Q: What does r2SCAN+U give for the (100) facet of monoclinic BBiCo2O10P2 [P2_1/m] (B (out of BO2) termination above 2 O, 2 O (out of BO2) and O)?
A: The surface energy γ is 0.52 J m⁻².

Q: What does DFT-r2SCAN give for the (001) facet of stannite copper cadmium germanium selenide [I-42m] (half a plane of Cu termination above 2 Se)?
A: The outward relaxation of surface Cu atoms relative to the slab center is -1.15 Å.

Q: What does DFT-HSE06 give for the (10-10) surface of HgO [P3221] (ending in O over Hg, from the bulk band edges)?
A: The ionization energy is 7.21 eV.

Q: What does r2SCAN with HSE06 band edges give for manganese in an interstitial position (Mn_i) in anatase (titanium dioxide) (remark: further charges may be stable)?
A: The (3+/2+) charge transition level above the VBM is 3.42 eV and the (3+/2+) charge transition level below the CBM is 0.22 eV.

Task: estimate the DFT-r2SCAN result for the (10-1) facet of monoclinic Ca2GaO6Ru [P2_1/c] (2 O termination above O, from the bulk band edges).
Answer: electron affinity χ 4.69 eV

Q: What does DFT-HSE06 give for the complex formed by lithium in an interstitial position and nitrogen incorporated on the oxygen sublattice (Li_i–N_O) in m-hafnia (remark: N_O–Li_i(+6) may not be converged; the host may rearrange around N_O(+6); N_O(+6) may not be converged)?
A: The pair binding energy (Fermi level at the host's own trapped hole's level, > 0 is attractive) is -0.43 eV.

Q: What does r2SCAN+rVV10 with HSE06 band edges give for a selenium antisite on the zinc site (Se_Zn) in monoclinic HgSe3Zn2 [Cc] (Wyck. 4a, frac. coords. 0.0 0.42 0.0, most defect-favoring growth limit)?
A: The defect formation energy at the valence band maximum (q = +2) is 1.00 eV, the defect formation energy at the valence band maximum (q = +1) is 1.18 eV, the defect formation energy at the valence band maximum (q = 0) is 1.72 eV, the defect formation energy at the valence band maximum (q = -1) is 3.20 eV and the defect formation energy at the valence band maximum (q = -2) is 4.36 eV.

Task: estimate the DFT-r2SCAN result for the (101) facet of orthorhombic Ca2In [Pnma] (Ca termination above In and Ca).
Answer: outward relaxation of surface Ca atoms relative to the slab center -0.15 Å